DFT results

* AlNbO4 (Pnc2, No. 30), biaxially strained by -2.25% in the (100) plane: PBEsol strain energy E_s 13.53 meV per atom, average in-plane stress (σ_xx + σ_yy)/2 (tensile > 0) -9.724 GPa
* C4Si (R3m, No. 160), biaxially strained by +2% in the (0001) plane: MACE-MPA-0 (machine-learned potential) strain energy E_s 12.93 meV per atom, average in-plane stress (σ_xx + σ_yy)/2 (tensile > 0) 13.26 GPa
* I6Mg2Pb (R3m, No. 160): PBE+D3(BJ) CBM effective mass 0.64 m_0
* FeMnCdPb (P4mm): PBEsol volume 17.4 Å3/atom
* CaGa4O7 (C2/c, No. 15), ε_biax = +2% in the (001) plane, all other strains zero: PBE+D3 CBM effective mass 0.35 m_0
* Co6In3LiSb3 (P-6m2, No. 187): SevenNet-0 (machine-learned potential) minimum optical phonon frequency ω_min at the Γ point (imaginary modes negative) -33.11 cm-1
* Al2NP (R3m, No. 160): PBE lattice parameter a 3.480 Å, lattice parameter c 17.49 Å, mass density 2.688 g cm⁻³, mean nearest-neighbour (NN) spacing 2.040 Å
* Ga2S2Te (I4_1md, No. 109): LDA theoretical direct gap E_g,dir 1.846 eV